{"compound": "Ge₂C₃", "space_group": "#160", "system": "(0001) in-plane biaxial strain of -0.75%", "method": "DFT (LDA)", "density of states within about 0.2 eV of the Fermi energy [states/eV per atom]": 0.126}
{"compound": "B₂NSb", "space_group": "#160", "method": "WC", "density of states within about 0.2 eV of the Fermi energy [states/eV per atom]": 0.199, "mean carrier speed at the Fermi energy [10⁵ m/s]": 4.595}